Crystal & System & Functional & Remark & ²⁵Mg nuclear quadrupole coupling constant [MHz] & Local spin population from Voronoi analysis [electrons] \\
\hline
MgO & complex formed by substitutional sodium on the magnesium site and substitutional sodium on the magnesium site, charge -1, spin 1/2, about C2v symmetry, nucleus: Mg with 6 O at 2.09 to 2.11 Å, 3.43 Å from the atom with the most spin, mean of 2 alike & r2SCAN on HSE06 geometries & HSE06, which gave the structure, may spread the hole too far & 0.67 & -0.002 \\